Calculated properties

a mean-field microkinetic model on r2SCAN+rVV10//rev-vdW-DF2 (worse than guessing on published processes) predicts that thermal ALD of TiSi2 on Si-terminated C49-TiSi2(021) (axes a < c < b) from Ti(N(CH3)2)3Cp, then SiH3CH3 (doses: 10 Pa for 2 s then 100 Pa for 10 s, with 5 s purges) (remark: this model missed its lab check; the model has no sink for the precursor's carbon, so any that stays limits growth; no growth of TiSi2, with solid SiC favoured; that may be false, as this functional puts deposition too far uphill) has a net Si growth per cycle (200 °C) of 0.00 atoms/nm², a net Ti growth per cycle (200 °C) of 0.00 atoms/nm², a net Si growth per cycle (300 °C) of 0.00 atoms/nm², a net Ti growth per cycle (300 °C) of 0.00 atoms/nm², a net Si growth per cycle (400 °C) of 0.00 atoms/nm² and a net Ti growth per cycle (400 °C) of 0.00 atoms/nm².